{"formula": "a-Si3N4 with F and NH (rearranged structure)", "case": "one impact of a neutral 35 eV Ar atom, incident along the normal, aimed at a point 0.1 Å from the middle of the widest gap between the top atoms, on a line that passes 0.24 Å from H 1.7 Å below the top and 0.37 Å from N 2.5 Å below the top, slab at 0 K, depths below the host's highest atom, negative above it", "xc": "r2SCAN molecular dynamics", "remark": "the slab is thin for this impact; one trajectory, not a mean; a learned potential made the glass", "instantaneous penetration depth of the projectile at 1 fs [Å]": -1.22, "instantaneous penetration depth of the projectile at 6 fs [Å]": -0.57, "instantaneous penetration depth of the projectile at 11 fs [Å]": 0.08, "instantaneous penetration depth of the projectile at 16 fs [Å]": 0.69, "instantaneous penetration depth of the projectile at 21.5 fs [Å]": 1.25, "instantaneous penetration depth of the projectile at 22.5 fs [Å]": 1.34}